Computed values

Cu2ZnGeTe4 (space group Aem2) by HSE06 hybrid DFT (remark: doubtful) → calculated band gap 0.36 eV
Cu2TlAlSe4 (space group Aem2) by MACE-MPA-0 (machine-learned potential) → transverse speed of sound in a polycrystal 1.712 km/s, elastic Debye temperature 197.3 K
Al2GaZr (space group #123) by HSEsol+SOC → volume 16.6 Å³ per atom
Ga2In2N3As (space group #160) by vdW-DF-C09 → density of states within about 0.2 eV of the Fermi level 0.089 states/eV per atom
K5AgAs2 (space group R-3m) by HSE06 hybrid DFT → calculated band gap 1.22 eV
Co2Zr2Sc3 (space group #12) by MACE-MPA-0 (machine-learned potential) → lowest optical phonon at the zone centre (negative if imaginary) 83.39 cm⁻¹
C12H16NiO2S8 (space group #2) by HISS (remark: doubtful) → hole mass (harmonic mean over directions) 1.304 m_e
SnPtU (space group #189), +1% [1-100] uniaxial strain by HISS → density of states within about 0.2 eV of the Fermi level 0.217 states/eV per atom, spin polarisation near the Fermi level 41.05 %, largest spin moment on one atom 2.715 μB